First-principles data

According to PBEsol, a Ge dopant on an As site in cubic AsB [F-43m] (q = -1) has an on-site IFC of Ge (isotropic) of 18.2 eV/Å². According to ωB97M(2)//PBE0-D3(BJ), the gas-phase reaction AgMe → Ag + Me has a BDE at 298 K of 184.0 kJ/mol. According to TASK on r²SCAN geometries, the extrinsic SF on (111) in cubic CdTe [F-43m] (periodic images 49 Å apart) (remark: not checked against measurements; a shift away from the gap comes only from the repetition) has a computed bandgap narrowing of -0.006 eV, a VBM shift relative to the perfect crystal of 0.003 eV and an E_CBM − E_CBM(perfect crystal) of 0.009 eV. According to LAK, Pd5TlAs [P4/mmm] (r2SCAN structure) has a (ρ₀λ)_a, constant mean free path of 36.5 ×10⁻¹⁶ Ω m², a ρλ along the c axis at constant λ of 27.5 ×10⁻¹⁶ Ω m² and a ρ·λ (constant-MFP model, with ρ taken as 3/Tr σ) of 32.9 ×10⁻¹⁶ Ω m². At the RPBE//rev-vdW-DF2 level, the reaction of adsorbed cyclopentadienyl to give adsorbed CHCHCHCHCH on the (111) surface of nickel (remark: not checked against measurements) shows a reaction energy with each species adsorbed separately of 0.70 eV. According to HISS, H at an interstitial site in amorphous InGaZnO4 formed by cooling at 270 K/ps (32 sampled electron trap sites, EF at the CBM) (remark: a learned potential made the glass) has a percentage of sites whose stable charge state is +1 of 88 % and a percentage of sites whose stable charge state is -1 of 12 %. At the HSE06 level, a W dopant on a Zr site in monoclinic O2Zr (ground-state structure at each charge state q) (remark: not checked against measurements) shows an Ω_rel at q = 0 of -3.4 Å³. According to harmonic transition-state theory on RPBE//rev-vdW-DF2, the reaction SiI3OC(CH3)(CHC(CH3)(O))* → acac* + SiI3* on Si-terminated IrSi(011) (axes b < a < c) (acac: acetylacetonate) (remark: only an estimate, as no saddle converged; further bonds break past the saddle) has a lg(k_rev/s⁻¹) at 300 °C, site-normalised, unit coverages of -2.5 and a log₁₀ of the surface reaction probability per collision from the gas phase at 300 °C of -12.8.